At the PBEsol ΔSCF on r2SCAN geometries level, a Hf vacancy defect in HfZrO₄ (hafnium zirconate) (Pc) (polar orthorhombic phase, Hf and Zr in alternate (001) planes, charge -2, atom: O with 1 O at 1.48 Å, 1 Hf at 2.13 Å and 2 Zr at 2.27 to 2.76 Å, 2.1 Å from the defect) (remark: such values missed their lab check) shows an O 1s XPS chemical shift vs. the equivalent site in the defect-free crystal of 1.80 eV and an O 1s core-level shift with respect to the site-averaged pristine bulk value of 1.57 eV.

According to PBEsol ΔSCF on r2SCAN geometries, a F dopant on an O site adjacent to a Mg dopant on a Si site in low quartz (silicon(IV) oxide) (charge -1, atom: O with 1 Si at 1.56 Å and 1 Mg at 1.86 Å, 1.9 Å from the defect) (remark: such values missed their lab check) has a binding-energy shift of the O 1s photoemission peak from its position in the defect-free material of -3.19 eV.

At the r2SCAN ΔSCF level, an O atom (neighbours Ga at 1.81 Å (which has 4 O), Zn at 1.88 Å (4 O), Zn at 1.95 Å (4 O)) in amorphous InGaZnO4 of low density (5.53 g/cm³) (defect-free, quenched sample 6) (remark: not checked against measurements; a learned potential made the glass) shows a ΔBE(O 1s) relative to the O mean in the defect-free film of -0.38 eV.

According to LAK ΔSCF on r2SCAN geometries, an O atom (neighbours Zn at 2.02 Å (which has 4 O), In at 2.10 Å (5 O), In at 2.17 Å (5 O), Zn at 2.39 Å (5 O)) in amorphous indium gallium zinc oxide with an atomic ratio of In:Ga:Zn = 3:1:2 (pristine, quenched model 5) (remark: not checked against measurements; a learned potential made the glass) has a ΔBE(O 1s) relative to the O mean in the defect-free film of -0.61 eV.

At the PBEsol ΔSCF on r2SCAN+rVV10 geometries level, an O atom (in C5H3F6O2; bonded to C, and to Si of the surface; accepting an H bond from O) of reacted hexafluoroacetylacetone (enol) (turned into C5H3F6O2 (with H from the slab, on Si)) on H-terminated Si₀.₅Ge₀.₅(100)-(2×1) (one H per dimer atom) (0.82 nm⁻² coverage) (remark: not checked against measurements; one random arrangement of the alloy; other products may be lower) shows a core-level O 1s binding-energy shift (relative to O bonded to C in gaseous Hhfac) of -1.90 eV.

According to HSE06 ΔSCF on r2SCAN geometries, an O atom (neighbours Zn at 1.90 Å (which has 4 O), Zn at 1.96 Å (4 O), In at 2.15 Å (5 O), In at 2.51 Å (6 O); 2.7 Å from the defect) at an O vacancy holding one H (charge +1; as H on metal; the missing O was bonded to 3 In and 1 Zn; nearest metals In at 1.9 Å, In at 2.5 Å, Zn at 2.6 Å, In at 2.7 Å and In at 3.3 Å) in amorphous indium gallium zinc oxide with an atomic ratio of In:Ga:Zn = 2:1:1 (remark: not checked against measurements; a learned potential made the glass; includes a lasting rearrangement of the glass; without the cell's charged background, about 0.2 eV higher per unit of positive charge) has a ΔBE(O 1s) relative to the O mean in the defect-free film of 0.08 eV.

At the r2SCAN ΔSCF on r2SCAN+rVV10 geometries level, an O atom (in C3H9GeO3; bonded to C and Ge) of reacted Ge(OMe)4 (split into C3H9GeO3 (on Cu) and CH3O (on Cu)) on bare Cu(111) (coverage 1.14 per nm²) (remark: not checked against measurements; other products may be lower) shows a core-level O 1s binding-energy shift (relative to O bonded to C and Ge in gaseous Ge(OMe)4, after adding the adsorbate-free surface's work function) of -1.52 eV, an initial-state part of the O 1s shift (relative to O bonded to C and Ge in gaseous Ge(OMe)4, after adding the adsorbate-free surface's work function) of 0.67 eV and a final-state (screening) part of the O 1s shift (relative to O bonded to C and Ge in gaseous Ge(OMe)4, after adding the adsorbate-free surface's work function) of -2.19 eV.

At the r2SCAN ΔSCF level, an O atom (neighbours Ga at 1.92 Å (which has 4 O), Ga at 1.98 Å (4 O), Zn at 2.06 Å (4 O), Zn at 2.09 Å (4 O); 1.46 Å from the defect) at an O vacancy (charge +2; the missing O was bonded to 1 In, 1 Ga and 2 Zn; nearest metals Zn at 1.7 Å, Zn at 2.1 Å, Ga at 2.3 Å, In at 2.7 Å and Zn at 3.1 Å) in amorphous indium gallium zinc oxide with an atomic ratio of In:Ga:Zn = 1:1:4 (remark: not checked against measurements; a learned potential made the glass; without the cell's charged background, about 0.2 eV higher per unit of positive charge) shows a ΔBE(O 1s) relative to the O mean in the defect-free film of 1.28 eV.

At the r2SCAN ΔSCF level, a F dopant on an O site adjacent to an O vacancy defect in hafnon (hafnium(IV) silicate) (charge +1, atom: O with 1 Si at 1.65 Å and 2 Hf at 2.12 to 2.24 Å, 2.4 Å from the defect) (remark: such values missed their lab check) shows a binding-energy shift of the O 1s photoemission peak from its position in the defect-free material of 0.44 eV, an initial-state contribution to the O 1s core-level shift relative to the perfect crystal of 0.54 eV and a final-state contribution to the O 1s core-level shift relative to the perfect crystal of -0.10 eV.

According to r2SCAN ΔSCF on HSE06 geometries, an O atom (bonded to 1 H at 1.03 Å, 1 Si at 1.65 Å and 1 Ga at 1.94 Å; bonded to the added H; 1.8 Å into the amorphous SiO2 from the interface at the N face (000-1) of GaN) at interstitial H (charge +1; 2.4 Å into the amorphous SiO2 from the interface at the N face (000-1) of GaN) in a stack of SiO2 on the polar faces of GaN (remark: atoms' shifts narrowly missed their lab check; one small model of the interface) has an O 1s core-level shift relative to the same atom in the defect-free structure of 3.10 eV.

According to HSE06 ΔSCF on r2SCAN geometries, an O vacancy defect in α-aluminum(III) oxide (charge 0, atom: O with 4 Al at 1.86 to 1.96 Å, 2.5 Å from the defect) (remark: such values missed their lab check) has a binding-energy shift of the O 1s photoemission peak from its position in the defect-free material of -0.01 eV.

At the HSE06 ΔSCF level, an O atom (bonded to 4 In at 2.15 to 2.22 Å; 4.2 Å from the defect's centre; 2.7 Å into the bixbyite In2O3 from the interface) at an O vacancy with added 2 F (charge 0; 0.8 Å into the amorphous Al2O3 from the interface) in a stack of bixbyite-In₂O₃(001)/a-Al₂O₃ heterostructure (remark: atoms' shifts narrowly missed their lab check; one small model of the interface; includes a wider rearrangement of the stack) shows a core-level O 1s binding-energy shift (relative to the mean line inside the bixbyite In2O3 without the defect) of 0.27 eV.